Computed values

According to rev-vdW-DF2, Mo(acac)3* ⟶ Mo(CH<sub>3</sub>C(O)CC(CH<sub>3</sub>)O)(acac)2* + H* over Mo(110) at a precoverage of 11.4 Si nm⁻² (1.75 nm² cell, acac: acetylacetonate) (remark: this method missed its lab check on clean surfaces' barriers; the clean surface was searched harder than the layer; it binds differently on the clean surface) has a ΔE<sub>TS</sub> relative to the clean surface (gas-phase reference for both) of 5.30 eV.

At the rev-vdW-DF2 level, the reaction CH3CH(CH3)OH* → CH3C(CH3)OH* + H* on Ru(0001) precovered with 1.3 cod per nm² (1.59 nm² cell, cod: 1,5-cyclooctadiene) (remark: this method missed its lab check on clean surfaces' barriers; the clean surface's cell may differ in width) shows a ΔE<sub>TS</sub> relative to the clean surface (gas-phase reference for both) of 0.16 eV.

According to rev-vdW-DF2, the reaction N2H4* → 2 NH2* on Rh(211) precovered with 1.7 (EtCp) per nm² (1.78 nm² cell) (remark: this method missed its lab check on clean surfaces' barriers; the clean surface's cell may differ in width) has a ΔE<sub>TS</sub> relative to the clean surface (gas-phase reference for both) of 0.26 eV.